Simulation summary

a collision-limit estimate on PBE0-D3(BJ) run on gas-phase reaction GeH3Cl → GeH2Cl + H (remark: not checked against measurements) finished: log10 of an upper bound on the high-pressure rate constant in s⁻¹ at 200 °C = -19.6, log10 of an upper bound on the high-pressure rate constant in s⁻¹ at 300 °C = -13.1, log10 of an upper bound on the high-pressure rate constant in s⁻¹ at 400 °C = -8.6
a collision-limit estimate on r2SCAN-D4//PBE0-D3(BJ) run on the gas-phase reaction [ZnPh2]2 → 2 ZnPh2 (remark: not checked against measurements; the dimer is a loose pair; at the collision or kT/h limit) finished: log10 of an upper bound on the high-pressure rate constant in s⁻¹ at 200 °C = 13.0
a collision-limit estimate on ωB97M(2)//PBE0-D3(BJ) run on gas-phase reaction TiI(NMe2)3 → TiI(NMe2)2 + NMe2 (remark: not checked against measurements) finished: log10 of an upper bound on the high-pressure rate constant in s⁻¹ at 200 °C = -17.9, log10 of an upper bound on the high-pressure rate constant in s⁻¹ at 300 °C = -11.2, log10 of an upper bound on the high-pressure rate constant in s⁻¹ at 400 °C = -6.5
a collision-limit estimate on ωB97M-V//PBE0-D3(BJ) run on the gas-phase reaction SiCp(OMe)3 → SiCp(OMe)2 + OMe (remark: not checked against measurements) finished: log10 of an upper bound on the high-pressure rate constant in s⁻¹ at 200 °C = -36.8, log10 of an upper bound on the high-pressure rate constant in s⁻¹ at 300 °C = -26.9, log10 of an upper bound on the high-pressure rate constant in s⁻¹ at 400 °C = -20.0
a collision-limit estimate on ωB97M-V//PBE0-D3(BJ) run on gas-phase reaction Ga(NHMe)3 → Ga(NHMe)2 + NHMe (remark: not checked against measurements) finished: log10 of an upper bound on the high-pressure rate constant in s⁻¹ at 200 °C = -18.2, log10 of an upper bound on the high-pressure rate constant in s⁻¹ at 300 °C = -11.6, log10 of an upper bound on the high-pressure rate constant in s⁻¹ at 400 °C = -7.0
a collision-limit estimate on CCSD(T)//PBE0-D3(BJ) run on gas-phase reaction AlH2(SiH3) → AlH2 + SiH3 (remark: not checked against measurements) finished: log10 of an upper bound on the high-pressure rate constant in s⁻¹ at 200 °C = -15.3, log10 of an upper bound on the high-pressure rate constant in s⁻¹ at 300 °C = -9.8, log10 of an upper bound on the high-pressure rate constant in s⁻¹ at 400 °C = -5.9
a collision-limit estimate on r2SCAN-D4//PBE0-D3(BJ) run on gas-phase reaction BMe(OMe)2 → B(OMe)2 + Me (remark: not checked against measurements) finished: log10 of an upper bound on the high-pressure rate constant in s⁻¹ at 200 °C = -26.9, log10 of an upper bound on the high-pressure rate constant in s⁻¹ at 300 °C = -19.0, log10 of an upper bound on the high-pressure rate constant in s⁻¹ at 400 °C = -13.4
a collision-limit estimate on ωB97M(2)//PBE0-D3(BJ) run on gas-phase reaction Fe(PF3)5 → Fe(PF3)4 + PF3 (remark: not checked against measurements; far from the other functionals) finished: log10 of an upper bound on the high-pressure rate constant in s⁻¹ at 200 °C = -12.4, log10 of an upper bound on the high-pressure rate constant in s⁻¹ at 300 °C = -6.6, log10 of an upper bound on the high-pressure rate constant in s⁻¹ at 400 °C = -2.5
a collision-limit estimate on PBE0-D3(BJ) run on the gas-phase reaction SnH3(SiH3) → SnH2(SiH3) + H (remark: not checked against measurements) finished: log10 of an upper bound on the high-pressure rate constant in s⁻¹ at 200 °C = -15.7, log10 of an upper bound on the high-pressure rate constant in s⁻¹ at 300 °C = -10.0, log10 of an upper bound on the high-pressure rate constant in s⁻¹ at 400 °C = -5.9
a collision-limit estimate on ωB97M-V//PBE0-D3(BJ) run on gas-phase reaction WCl5(SMe2) → WCl5 + Me2S (remark: not checked against measurements; spin-orbit coupling is treated only roughly) finished: log10 of an upper bound on the high-pressure rate constant in s⁻¹ at 200 °C = 8.3, log10 of an upper bound on the high-pressure rate constant in s⁻¹ at 300 °C = 10.0, log10 of an upper bound on the high-pressure rate constant in s⁻¹ at 400 °C = 11.2
a collision-limit estimate on CCSD(T)//PBE0-D3(BJ) run on gas-phase reaction SnMe3(NMe2) → SnMe3 + NMe2 (remark: not checked against measurements) finished: log10 of an upper bound on the high-pressure rate constant in s⁻¹ at 200 °C = -10.9, log10 of an upper bound on the high-pressure rate constant in s⁻¹ at 300 °C = -5.6, log10 of an upper bound on the high-pressure rate constant in s⁻¹ at 400 °C = -2.0
a collision-limit estimate on ωB97M-V//PBE0-D3(BJ) run on gas-phase reaction AlMeCl2(PMe3) → AlMeCl2 + PMe3 (remark: not checked against measurements) finished: log10 of an upper bound on the high-pressure rate constant in s⁻¹ at 200 °C = 4.8, log10 of an upper bound on the high-pressure rate constant in s⁻¹ at 300 °C = 7.1, log10 of an upper bound on the high-pressure rate constant in s⁻¹ at 400 °C = 8.8